Rb3Pr3P4S16 (P-1); r2SCAN+rVV10; elastic constant C11: 42.8 GPa; elastic constant C12: 11.3 GPa; elastic constant C13: 14.0 GPa; elastic constant C22: 37.8 GPa; elastic constant C23: 13.9 GPa; elastic constant C33: 33.2 GPa
Zr2PtAl2 (P4/mbm); DFT-r2SCAN; imaginary part of the interband dielectric function at 0.5 eV: 20; imaginary part of the interband dielectric function at 0.75 eV: 20; imaginary part of the interband dielectric function at 1 eV: 23; imaginary part of the interband dielectric function at 1.25 eV: 27; imaginary part of the interband dielectric function at 1.5 eV: 29; imaginary part of the interband dielectric function at 2 eV: 23
Ta2FeGa3 (P63/mmc); DFT-r2SCAN; logarithmic derivative of the magnetic moment with respect to volume: 1.26; bulk modulus (K): 180 GPa
AgAu5Al2 (Immm); DFT-r2SCAN; computed band-gap energy: 0.00 eV
Au8InSi2 (C2/m); DFT-r2SCAN; imaginary part of the interband dielectric function at 3 eV: 9.9; imaginary part of the interband dielectric function at 5 eV: 5.2
LaGaV2O8 (P-3m1); DFT-r2SCAN; principal component of the electric field gradient at the lanthanum site: -32.2 ×10²¹ V/m²; EFG asymmetry (La): 0.00; modulus of the lanthanum nuclear quadrupole coupling e²Qq/h: 161 MHz; highest zero-field quadrupole resonance frequency of the La nuclei: 34.4 MHz; principal component of the electric field gradient at the gallium site: -2.34 ×10²¹ V/m²; EFG asymmetry (Ga): 0.00
HgBr (I4/mmm); r2SCAN+rVV10; electron mass m* in the basal (ab) plane: 0.86 m₀; electron effective mass along the c axis: 0.16 m₀
C15H16N2O4S (P-1); r2SCAN+rVV10 shifted to the HSE06 gap; zero-frequency electronic refractive index: 1.72; clamped-ion dielectric permittivity ε(∞): 2.97; real refractive index (589 nm): 1.76; long-wavelength refractive-index anisotropy: 0.085; 589 nm birefringence: 0.092; Abbe number: 26
Ba2Au7In (P-4m2); DFT-r2SCAN; principal component of the electric field gradient at the barium site: 3.57 ×10²¹ V/m²; EFG asymmetry (Ba): 0.68; modulus of the barium nuclear quadrupole coupling e²Qq/h: 20.4 MHz; highest zero-field quadrupole resonance frequency of the Ba nuclei: 10.9 MHz; principal component of the electric field gradient at the indium site: -7.08 ×10²¹ V/m²; EFG asymmetry (In): 0.00
KHgAuS2 (P2/c); r2SCAN+rVV10; computed E_g^dir: 2.21 eV; computed band gap including spin-orbit coupling: 1.76 eV
AlAmO3 (I4/mcm); DFT-r2SCAN; magnetization M: 1.20 μB per atom
NbV6W (Amm2); DFT-r2SCAN; mean Bader atomic volume of niobium: 17.2 Å3; mean Bader atomic volume of vanadium: 12.6 Å3; mean Bader atomic volume of tungsten: 21.5 Å3
LiBiO2 (P4/nmm); r2SCAN+rVV10; per-atom electron population of the occupied Bi(6s) states: 1.7; mean energy of the filled bismuth 6s states measured from the valence band edge: -8.83 eV; per-atom electron population of the occupied Bi(6p) states: 1.5; mean energy of the filled bismuth 6p states measured from the valence band edge: -3.79 eV; per-atom electron population of the occupied O(2p) states: 5.1; mean energy of the filled oxygen 2p states measured from the valence band edge: -2.60 eV
Rh2SiSb (Pmc21); DFT-r2SCAN; principal component of the electric field gradient at the silicon site: 5.99 ×10²¹ V/m²; EFG asymmetry (Si): 0.54; principal component of the electric field gradient at the antimony site: -10.3 ×10²¹ V/m²; EFG asymmetry (Sb): 0.85; modulus of the antimony nuclear quadrupole coupling e²Qq/h: 135 MHz; highest zero-field quadrupole resonance frequency of the Sb nuclei: 36.5 MHz
Cs2AmCl8 (C2/m); r2SCAN+rVV10; minimum Cl–Cl interatomic distance: 2.04 Å; distance between the nearest americium and chlorine atoms: 2.56 Å; distance between the nearest cesium and chlorine atoms: 3.52 Å
Ba4Ni3CoS8 (Amm2); DFT-HSE06; computed band-gap energy: 1.01 eV
Cs2AgI3 (Pnma); r2SCAN+rVV10; conduction-band density-of-states effective mass: 0.37 m₀; effective density of states in the conduction band at room temperature: 5.7e+18 per cm³; energy offset of the second conduction band from the first: 0.36 eV; m_h: 2.8 m₀; DOS effective mass m*_DOS (holes): 2.4 m₀; hole effective density of states (Nv) at room temperature: 9e+19 per cm³
La3AuZn2 (P4/mmm); DFT-r2SCAN; distance between the nearest lanthanum and zinc atoms: 3.22 Å; distance between the nearest lanthanum and gold atoms: 3.26 Å
Y2CrSbO7 (Imma); r2SCAN+U; conduction-band density-of-states effective mass: 0.48 m₀; effective density of states in the conduction band at room temperature: 8.4e+18 per cm³; E(next same-spin CB) − E(lowest CB): 0.52 eV; energy distance to the bottom of the conduction band of opposite spin: 0.04 eV; m_h: 2.0 m₀; DOS effective mass m*_DOS (holes): 1.3 m₀
KEuP3O9 (P-6c2); DFT-r2SCAN; mean atomic volume: 15.9 Å³/atom
Ca3As2 (P-3m1); r2SCAN+rVV10; conduction-band density-of-states effective mass: 1.2 m₀; effective density of states in the conduction band at room temperature: 3.3e+19 per cm³; energy offset of the second conduction band from the first: 1.13 eV; m_h: 0.57 m₀; DOS effective mass m*_DOS (holes): 0.92 m₀; hole effective density of states (Nv) at room temperature: 2.2e+19 per cm³
Sc3HfSb4 (Cmmm); r2SCAN+rVV10; lightness (L*): 72; colour parameter a*: -2; yellowness (b*): 2; CIELAB chroma C*: 3
MgIrAuZn (Pmmm); DFT-r2SCAN; E_form: -0.38 eV atom⁻¹
Tl3AcBi2Te6 (C2/m); r2SCAN+rVV10; E_form: -0.66 eV atom⁻¹
TaNb2B2 (P4/mbm); DFT-r2SCAN; per-atom electron population of the occupied Ta(5d) states: 3.9; barycentre of the filled part of the Ta 5d band referenced to the Fermi energy: -2.28 eV; per-atom electron population of the occupied Nb(4d) states: 4.1; barycentre of the filled part of the Nb 4d band referenced to the Fermi energy: -2.63 eV; per-atom electron population of the occupied B(2p) states: 2.5; barycentre of the filled part of the B 2p band referenced to the Fermi energy: -3.39 eV
Ca2Pd2Sb (C2/c); DFT-r2SCAN (remark: metallic, and in good metals electrons carry most of the heat); K/G: 2.65; longitudinal sound velocity: 4.14 km s⁻¹; shear-wave speed c_s: 2.07 km s⁻¹; average sound velocity: 2.33 km s⁻¹; Θ_D: 245 K; minimum lattice thermal conductivity: 0.58 W m-1 K-1
CsNpTe2Cl (P21/m); r2SCAN+rVV10 shifted to the HSE06 gap; computed absorption onset relative to the band gap: 0.07 eV; photon energy hν at the 10 per micron onset of direct absorption: 1.72 eV; coefficient of direct absorption for 589 nm light: 15 per μm; ideal solar cell efficiency for a 0.5 μm thick absorber with direct absorption only: 29.8 %
Cs2S2 (P41212); r2SCAN+rVV10; E_form: -1.15 eV atom⁻¹
SrTeSe2 (Pmn21); r2SCAN+rVV10; bulk elastic modulus: 29 GPa
ScZrRu2 (Fm-3m); DFT-r2SCAN; mean atomic volume: 16.8 Å³/atom
Ba4PdGa4 (P42/nmc); DFT-r2SCAN; E_form: -0.51 eV atom⁻¹
Hf6InN (R-3); DFT-r2SCAN; mean Bader atomic volume of hafnium: 19.8 Å3; mean Bader atomic volume of indium: 26.5 Å3; mean Bader atomic volume of nitrogen: 12.0 Å3